Simulation summary

RPBE//rev-vdW-DF2 run on c-[CH2CH2CH2CH2CH2] adsorbed on TaSi2(10-12) with Si termination (remark: the same calculation in rev-vdW-DF2 missed its lab check) finished: adsorption energy (negative if bound) = 0.22 eV, formation energy (against CH4(g) and H2(g)) = 4.33 eV
optB88-vdW//rev-vdW-DF2 run on cyclopentadiene adsorbed on Al/Ni-terminated NiAl(110) (remark: the same calculation in rev-vdW-DF2 missed its lab check) finished: adsorption energy (negative if bound) = -0.52 eV, formation energy (against CH4(g) and H2(g)) = 5.45 eV
HSE06-D3//r2SCAN+rVV10 run on (2,4-dimethylpentadienyl)(ethylcyclopentadienyl)ruthenium adsorbed on β-Si3N4(0001) with 6.0 F and 6.0 NH per nm², 0.67 intact molecules per nm² (remark: not checked against measurements) finished: adsorption energy (negative if bound) = -0.72 eV
rev-vdW-DF2 run on TaCl5(ads) on clean Rh(111), 1.01 intact molecules per nm² (remark: the same calculation in r2SCAN+rVV10 missed its lab check) finished: adsorption energy (negative if bound) = -2.99 eV
optB88-vdW//rev-vdW-DF2 run on HfBr4 on Si-terminated HfSi(210) (b < c < a setting) (remark: the same calculation in rev-vdW-DF2 missed its lab check) finished: adsorption energy (negative if bound) = -2.81 eV, formation energy (against Hf(s), HBr(g) and H2(g)) = -8.61 eV
rev-vdW-DF2 run on adsorbed Al(CH3)2I on Al-terminated Al3Ta(110) (remark: this method missed its lab check; some starts fell apart, so it may be short-lived) finished: adsorption energy (negative if bound) = -1.62 eV, formation energy (against Al(s), CH4(g), HI(g) and H2(g)) = -1.35 eV
RPBE-D3//r2SCAN+rVV10 run on W(NtBu)2(NMe2)2 adsorbed on Si(111), with one CH3 on each top Si atom, coverage 0.65 per nm², intact (remark: not checked against measurements) finished: adsorption energy (negative if bound) = -0.63 eV
optB88-vdW//rev-vdW-DF2 run on SiBr2I2 on Si-terminated TiSi(210) (b < c < a setting) (remark: the same calculation in rev-vdW-DF2 missed its lab check; an adsorbate has partly split; some starts fell apart, so it may be short-lived) finished: adsorption energy (negative if bound) = -2.27 eV, formation energy (against HBr(g), SiH4(g), HI(g) and H2(g)) = -5.17 eV
r2SCAN+rVV10 run on benzotriazole adsorbed on amorphous Al2O3 with 7.2 OH per nm², coverage 0.90 per nm², intact (remark: not checked against measurements; one small patch, and a learned potential made the glass; the surface is metastable, as it has a lower form) finished: adsorption energy (negative if bound) = -1.53 eV
rev-vdW-DF2//r2SCAN+rVV10 run on MeOH adsorbed on hydroxylated hexagonal La2O3(0001), with 10.0 OH per nm², 0.83 intact molecules per nm² (remark: not checked against measurements; one of several forms of this termination; the surface is metastable, as it has a lower form; a bond of the surface opens) finished: adsorption energy (negative if bound) = -0.96 eV
optB88-vdW//rev-vdW-DF2 run on NH3 adsorbed on the Mo(110) surface precovered with 7.1 × 10^14 F atoms/cm², 1.12 nm² of surface per periodic cell (remark: the same calculation in rev-vdW-DF2 missed its lab check on clean surfaces) finished: adsorption energy (negative if bound) = -1.12 eV, change in adsorption energy from the clean surface (positive if weaker) = 0.00 eV
ωB97M-V//r2SCAN+rVV10 run on EtOH adsorbed on bare α-quartz SiO2(0001), closed by siloxane bridges, 0.70 intact molecules per nm² (remark: not checked against measurements) finished: adsorption energy (negative if bound) = -0.31 eV
rev-vdW-DF2 run on SiCl4 adsorbed on bare Ru(10-10), coverage 1.09 per nm², intact (remark: the same calculation in r2SCAN+rVV10 missed its lab check; at best metastable, as a reacted form is lower in r2SCAN+rVV10) finished: adsorption energy (negative if bound) = -2.86 eV
RPBE-D3//r2SCAN+rVV10 run on Ti(OiPr)4 adsorbed on bare anatase TiO2(101), 0.52 intact molecules per nm² (remark: not checked against measurements; at best metastable, as a reacted form is lower in r2SCAN+rVV10) finished: adsorption energy (negative if bound) = -2.12 eV
ωB97M-V//r2SCAN+rVV10 run on SiPh(OMe)3 adsorbed on Si0.5Ge0.5(100)-(2×1), with one H on each dimer atom, 0.41 intact molecules per nm² (remark: not checked against measurements; one random arrangement of the alloy) finished: adsorption energy (negative if bound) = -0.66 eV
rev-vdW-DF2//r2SCAN+rVV10 run on SiH2(NMe2)2 adsorbed on hydroxylated monoclinic ZrO2(-111), with 4.5 bridging OH per nm², 0.75 intact molecules per nm² (remark: not checked against measurements; a bond of the surface opens) finished: adsorption energy (negative if bound) = -1.42 eV
r2SCAN+rVV10 run on AlMe3 adsorbed on bare Ag(111), 0.87 intact molecules per nm² (remark: this method missed its lab check; counts from the monomer, though the vapour can be largely dimers) finished: adsorption energy (negative if bound) = -0.91 eV
vdW-DF2 run on SiH3(NEt2) adsorbed on bare Co(0001), 1.19 intact molecules per nm² (remark: the same calculation in r2SCAN+rVV10 missed its lab check; partly dissociated, with a bond stretched by over 18%; at best metastable, as a reacted form is lower in r2SCAN+rVV10) finished: adsorption energy (negative if bound) = -0.79 eV
rev-vdW-DF2//r2SCAN+rVV10 run on MeSH adsorbed on bare α-MoO3(010), 0.77 intact molecules per nm² (remark: not checked against measurements; the gap nearly closes, so it's sensitive to the cell and method) finished: adsorption energy (negative if bound) = -0.30 eV
RPBE-D3//r2SCAN+rVV10 run on BF3 on an unsupported h-BN monolayer, 0.74 intact molecules per nm² (remark: not checked against measurements) finished: adsorption energy (negative if bound) = -0.16 eV
vdW-DF2 run on SiH2I2 adsorbed on TiN(111), with a full layer of O in the places of the next N, coverage 1.08 per nm², intact (remark: not checked against measurements; an idealized termination) finished: adsorption energy (negative if bound) = -0.46 eV
r2SCAN+rVV10 run on SiH4 on m-HfO2(-111) bearing 2.3 singly coordinated OH, 2.3 bridging OH and 2.3 molecular H2O per nm², 0.76 intact molecules per nm² (remark: not checked against measurements) finished: adsorption energy (negative if bound) = -0.38 eV
r2SCAN+rVV10 run on TiCl4 on an initially clean (110) surface of GaAs, 0.74 intact molecules per nm² (remark: this method missed its lab check) finished: adsorption energy (negative if bound) = -0.96 eV
RPA+rSE@PBEsol//r2SCAN+rVV10 run on HF on freestanding 1L-WSe2, 0.66 intact molecules per nm² (remark: not checked against measurements; probably bound too strongly, as single excitations are large) finished: adsorption energy (negative if bound) = -0.12 eV
vdW-DF2 run on PF3 adsorbed on bare Cu(111), coverage 1.14 per nm², intact (remark: the same calculation in r2SCAN+rVV10 missed its lab check) finished: adsorption energy (negative if bound) = -0.25 eV
rev-vdW-DF2 run on O* on clean RuAl(110), 1.00 adsorbates per nm² (remark: the same calculation in r2SCAN+rVV10 missed its lab check) finished: adsorption energy (negative if bound) = -6.28 eV, adsorption energy (against half a free O2 molecule) = -3.20 eV
RPBE-D3//r2SCAN+rVV10 run on InMe3 adsorbed on a free monolayer of MoS2, with one top S in 16 missing, 0.72 intact molecules per nm² (remark: not checked against measurements) finished: adsorption energy (negative if bound) = -0.69 eV
RPA+rSE@PBEsol//r2SCAN+rVV10 run on NH3 on bare (11-20)-oriented 4H-SiC, 0.93 intact molecules per nm² (remark: this method missed its lab check) finished: adsorption energy (negative if bound) = -2.22 eV
vdW-DF2 run on C2H6 on a distorted clean cubic TaN(100) surface, 0.65 intact molecules per nm² (remark: the same calculation in r2SCAN+rVV10 missed its lab check; the thin slab distorts; the surface is metastable, as it has a lower form) finished: adsorption energy (negative if bound) = -0.23 eV
ωB97M-V//r2SCAN+rVV10 run on H* on clean InP(110), 0.68 adsorbates per nm² (remark: the same calculation in r2SCAN+rVV10 missed its lab check) finished: adsorption energy (negative if bound) = -1.99 eV, adsorption energy (against half a free H2 molecule) = 0.36 eV
HSE06-D3//r2SCAN+rVV10 run on atomic H adsorbed on amorphous Si2N2O with 1.7 NH2, 3.4 OH and 3.4 NH per nm², 0.85 adsorbates per nm² (remark: not checked against measurements; one small patch, and a learned potential made the glass; the surface is metastable, as it has a lower form) finished: adsorption energy (negative if bound) = -0.05 eV, adsorption energy (against half a free H2 molecule) = 2.22 eV
RPBE-D3//r2SCAN+rVV10 run on ZrCl4 on an initially clean (100) surface of MgO, 0.71 intact molecules per nm² (remark: not checked against measurements; a bond of the surface opens) finished: adsorption energy (negative if bound) = -2.18 eV